Crystal, System, Functional, Remark, "EB(Ir 4f7/2) (EF = 0, calibrated to one experimental line) [eV]", Ir 4f7/2 relative binding energy (substrate line set to zero) [eV], Initial-state component of the Ir 4f7/2 binding energy shift with respect to the substrate line [eV], Relaxation contribution to the Ir 4f7/2 chemical shift with respect to the substrate peak [eV]
"Ir(111), with a quarter layer of O in fcc hollows (2×2)", "surface Ir atom (bonded to O and 9 Ir, and to C and Co of the adsorbate; 1.1 Å below the adsorbate-free surface's top heavy atom) beside reacted CoCp(CO)2 (split into C6H5CoO (on Ir) and CO (on Ir)), coverage 0.98 per nm²", r2SCAN ΔSCF on r2SCAN+rVV10 geometries, "its lab check passed, but had no case like this; other products may be lower", 60.96, 0.16, 0.04, 0.12